Calculations on neutral antisite indium on the yttrium sublattice (InY) in YSc2In3N6 (P4mm) (cell size N_atoms = 48) with DFT-r2SCAN yield an average nearest-neighbor outward relaxation at the defect site of -0.017 Å and a largest displacement of a host atom of 0.093 Å. With DFT-r2SCAN, we obtain for the neutral arsenic vacancy (VAs) (site 2 of 4) in Al6PAs4Sb (Pm) (cell size N_atoms = 24) an average nearest-neighbor outward relaxation at the defect site of -0.164 Å and a largest displacement of a host atom of 0.633 Å. With DFT-r2SCAN, we obtain for a neutral V vacancy (site 1 of 4) in V6WGe (Amm2) (32-atom cell) an average nearest-neighbor outward relaxation at the defect site of -0.072 Å and a largest displacement of a host atom of 0.142 Å. With DFT-r2SCAN, we obtain for the neutral iridium vacancy (VIr) (site 2 of 2) in NbWIr6 (P-6m2) (cell size N_atoms = 24) an average nearest-neighbor outward relaxation at the defect site of -0.024 Å and a largest displacement of a host atom of 0.076 Å. With DFT-PBEsol, we obtain for neutral antisite chromium on the nickel sublattice (CrNi) in L12 CrNi3 (Pm-3m) (cell size N_atoms = 32) (remark: doubtful) an average nearest-neighbor outward relaxation at the defect site of 0.004 Å and a largest displacement of a host atom of 0.033 Å. With DFT-r2SCAN, we obtain for a neutral Al vacancy (next to 10 Al) in LaRhAl11 (P-1) (26-atom cell) an average nearest-neighbor outward relaxation at the defect site of -0.067 Å and a largest displacement of a host atom of 0.182 Å. With DFT-r2SCAN, we obtain for a neutral In vacancy (site 2 of 5) in In5GaN4As2 (Cm) (24-atom cell) an average nearest-neighbor outward relaxation at the defect site of 0.053 Å and a largest displacement of a host atom of 1.368 Å. Calculations on a neutral Ti-on-Nb antisite (next to 4 Nb and 10 Ti) in Ti5Nb5Mo2 (C2/m) (36-atom cell) with DFT-r2SCAN yield an average nearest-neighbor outward relaxation at the defect site of 0.004 Å and a largest displacement of a host atom of 0.035 Å. Calculations on the neutral indium vacancy (VIn) (site 6 of 7) in In7P4As2Sb (Cm) (cell size N_atoms = 42) with DFT-r2SCAN yield an average nearest-neighbor outward relaxation at the defect site of -0.195 Å and a largest displacement of a host atom of 0.472 Å. With DFT-r2SCAN, we obtain for the neutral zinc vacancy (VZn) (site 5 of 5) in Hg3Zn5S7Se (P3m1) (cell size N_atoms = 48) an average nearest-neighbor outward relaxation at the defect site of 0.036 Å and a largest displacement of a host atom of 0.143 Å. With DFT-PBEsol, we obtain for the neutral potassium vacancy (VK) in K2NaTiOF5 (I4mm) (cell size N_atoms = 30) an average nearest-neighbor outward relaxation at the defect site of 0.060 Å and a largest displacement of a host atom of 0.124 Å. Calculations on the neutral nickel vacancy (VNi) in Sr3Ni4Sb4 (I-42m) (cell size N_atoms = 33) with DFT-r2SCAN yield an average nearest-neighbor outward relaxation at the defect site of 0.031 Å and a largest displacement of a host atom of 0.273 Å. Calculations on the neutral iridium vacancy (VIr) (next to 12 Ir) in ZrIr7 (Fm-3m) (cell size N_atoms = 32) with DFT-r2SCAN yield an average nearest-neighbor outward relaxation at the defect site of 0.013 Å and a largest displacement of a host atom of 0.013 Å. With DFT-r2SCAN, we obtain for the neutral aluminum vacancy (VAl) (site 2 of 4) in Ga3Al4As2Sb5 (P1) (cell size N_atoms = 28) an average nearest-neighbor outward relaxation at the defect site of -0.293 Å and a largest displacement of a host atom of 0.366 Å. Calculations on neutral antisite titanium on the tellurium sublattice (TiTe) (site 3 of 3) in TiPt2Se3Te3 (P3m1) (cell size N_atoms = 36) with r2SCAN+D3(BJ) yield an average nearest-neighbor outward relaxation at the defect site of -0.091 Å and a largest displacement of a host atom of 0.156 Å. With DFT-PBEsol, we obtain for a neutral Mo-on-Zr antisite (site 2 of 2) in ZrMoN2 (R-3) (48-atom cell) an average nearest-neighbor outward relaxation at the defect site of -0.043 Å and a largest displacement of a host atom of 0.077 Å. With DFT-r2SCAN, we obtain for the neutral palladium vacancy (VPd) (site 1 of 3) in Ca2Pd3AuSi4 (P-4m2) (cell size N_atoms = 40) an average nearest-neighbor outward relaxation at the defect site of -0.045 Å and a largest displacement of a host atom of 0.059 Å. With DFT-HSE06, we obtain for the neutral bromine vacancy (VBr) in Cs2InCrBr6 (Fm-3m) (cell size N_atoms = 30) (remark: not the ground state) an average nearest-neighbor outward relaxation at the defect site of 0.073 Å and a largest displacement of a host atom of 0.389 Å. Calculations on a neutral Ga vacancy (4-fold site) in Ca2Pd4Ga3Sb (P-4m2) (30-atom cell) with DFT-r2SCAN yield an average nearest-neighbor outward relaxation at the defect site of 0.162 Å and a largest displacement of a host atom of 0.179 Å. With DFT-r2SCAN, we obtain for the neutral nickel vacancy (VNi) (site 5 of 5) in MnPt3Ni8 (P2/m) (cell size N_atoms = 24) an average nearest-neighbor outward relaxation at the defect site of -0.010 Å and a largest displacement of a host atom of 0.105 Å. Calculations on the neutral iron vacancy (VFe) (next to 8 Fe, 2 Ni, 1 Pd and 1 Pt) in Fe9PtPdNi (Pm) (cell size N_atoms = 24) with DFT-PBEsol yield an average nearest-neighbor outward relaxation at the defect site of -0.033 Å and a largest displacement of a host atom of 0.081 Å. Calculations on a neutral P vacancy in In2Ga4PSb5 (P3m1) (48-atom cell) with DFT-PBEsol yield an average nearest-neighbor outward relaxation at the defect site of -0.456 Å and a largest displacement of a host atom of 2.093 Å. With DFT-r2SCAN, we obtain for neutral antisite bromine on the gold sublattice (BrAu) in K2AuBr4 (P4/mmm) (cell size N_atoms = 28) an average nearest-neighbor outward relaxation at the defect site of 0.733 Å and a largest displacement of a host atom of 0.733 Å. Calculations on neutral antisite germanium on the tin sublattice (GeSn) (site 1 of 2) in Ge2Si5C5Sn2 (R3m) (cell size N_atoms = 42) with DFT-r2SCAN yield an average nearest-neighbor outward relaxation at the defect site of -0.147 Å and a largest displacement of a host atom of 0.150 Å. Calculations on a neutral Pd vacancy (site 1 of 5) in MgMnPd14 (P4/mmm) (32-atom cell) with DFT-r2SCAN yield an average nearest-neighbor outward relaxation at the defect site of -0.037 Å and a largest displacement of a host atom of 0.045 Å. With DFT-r2SCAN, we obtain for the neutral molybdenum vacancy (VMo) (next to 8 Mo) in W3Mo5 (Im-3m) (cell size N_atoms = 32) an average nearest-neighbor outward relaxation at the defect site of -0.012 Å and a largest displacement of a host atom of 0.032 Å. With r2SCAN+D3(BJ), we obtain for the neutral sulfur vacancy (VS) (site 7 of 10) in TaMo4S10 (Cm) (cell size N_atoms = 30) an average nearest-neighbor outward relaxation at the defect site of -0.015 Å and a largest displacement of a host atom of 0.108 Å. Calculations on the neutral tantalum vacancy (VTa) in Ta2W3C5 (P-6m2) (cell size N_atoms = 40) with DFT-r2SCAN yield an average nearest-neighbor outward relaxation at the defect site of 0.096 Å and a largest displacement of a host atom of 0.157 Å. Calculations on a neutral O vacancy (site 1 of 3) in La6NO5 (C2/m) (36-atom cell) with DFT-r2SCAN yield an average nearest-neighbor outward relaxation at the defect site of 0.069 Å and a largest displacement of a host atom of 0.077 Å. Calculations on a neutral As-on-Sc antisite (next to 2 As, 1 S and 3 Te) in Sc8As3Te4S (R-3m) (32-atom cell) with DFT-r2SCAN yield an average nearest-neighbor outward relaxation at the defect site of 0.159 Å and a largest displacement of a host atom of 0.364 Å. With DFT-r2SCAN, we obtain for a neutral Cl vacancy (site 1 of 2) in Na2LiScCl6 (R3) (40-atom cell) an average nearest-neighbor outward relaxation at the defect site of 0.090 Å and a largest displacement of a host atom of 0.230 Å. With DFT-PBEsol, we obtain for the neutral boron vacancy (VB) (site 1 of 2) in Cd5B3O9Cl (Cm) (cell size N_atoms = 36) an average nearest-neighbor outward relaxation at the defect site of -0.405 Å and a largest displacement of a host atom of 1.058 Å.